Simulation summary

Formula & System & Theory & Remark & ²H quadrupole coupling constant C_Q [MHz] & EFG asymmetry parameter η \\
\hline
InGaZnO$_{4}$ in the amorphous phase & H atom (of a hydroxyl; nearest O at 0.975 and 1.82 Å; its O has Ga at 1.97 Å (which has 5 O), In at 2.15 Å (6 O)) at interstitial H (charge -1; as a hydroxyl; nearest metals Zn at 2.2 Å, Zn at 2.3 Å, Ga at 2.4 Å, In at 2.7 Å and In at 3.0 Å) & LAK on r²SCAN geometries & such values missed their lab check, which had only other elements; a learned potential made the glass; it may ionize in a larger cell; metals trap two of the electrons, and in HSE06 such forms are almost never as stable as charge +1; includes a lasting rearrangement of the glass & 0.257 & 0.06 \\